Ru2Co5Ni (P4/mmm); PET-OMat-S (machine-learned potential); V/N 12 Å³ per atom
BaCuSnO4 (I4mm), at 10 GPa; PBE+D3(BJ) (remark: doubtful); density of states within about 0.2 eV of the Fermi energy 0.133 states/eV per atom
SnSe, sheet, -2% biaxial strain in its plane; HSE03 (remark: doubtful: the k-points may have missed a band edge, or a crossing of bands); theoretical band-gap energy 1.0 eV
Ba₂RuSnO₆ (barium ruthenium tin oxide) (P4/mmm, tetragonal); DFT (PBE) (remark: not the ground state); density of states within about 0.2 eV of the Fermi energy 0.322 states/eV per atom